Simulation summary

| compound | symmetry | case | functional | m$_h$* (harmonic average over directions) [m0] | energy relative to the unstrained structure [meV per atom] | σ$_{uniaxial}$ (tensile > 0) [GPa] |
|---|---|---|---|---|---|---|
| Zn3SSeTe | Imm2, No. 44 | -1.5% strain applied along the [010] axis | r²SCAN | 0.292 | 1.440 | -1.252 |